Calculated properties

We ran mTASK on the orthorhombic strontium orthosilicate(010) surface [Fddd, orthorhombic] (film 12.7 angstroms in thickness) (remark: doubtful: the result may have an error that comes from the set-up or the analysis) and found that its calculated band gap is 4.6 eV.
We ran vdW-DF-C09 on V_Fe (q = 0) in orthorhombic CuFe2Sc5 [Fmmm, orthorhombic] (supercell of 32 atoms) and found that its density of states within about 0.4 eV of the Fermi level is 1.110 states/eV per atom.